Simulation summary

Compound & Symmetry & Functional & Result \\
\hline
Ti$_{4}$GaC$_{3}$ & No. 194 & DFT (r2SCAN) & E$_{form}$ -0.94 eV atom⁻¹ \\
ScMnSb2 & P-3m1 & DFT (r2SCAN) & net magnetic moment μ 1.01 μ_B/atom \\